ωB97X-D3(BJ) run on gas-phase reaction NiCl2 + (CH3)3CNH2 → Ni((CH3)3CNH)Cl + HCl finished: r_Ni–N (new bond in product 1) = 1.77 Å, Ni-N Mayer BO (bond formed, product 1) = 1.08, partial atomic charge (Hirshfeld) on Ni in product 1 = 0.34 e, new H–Cl bond length in the second product = 1.28 Å, H-Cl Mayer BO (bond formed, product 2) = 0.99
ωB97X-V run on product complex of the gas-phase ligand exchange NiCl2 + Al(N(CH3)2)3 → Ni(N(CH3)2)Cl + Al(N(CH3)2)2Cl, triplet finished: Ni···N separation in the additional bonding contact between the reactants = 2.00 Å, Mayer bond order of the additional Ni–N bond between the two reactants = 0.59, net Hirshfeld charge on the first reactant moiety = -0.20 e, sum of atomic spin populations over the first reactant = 1.75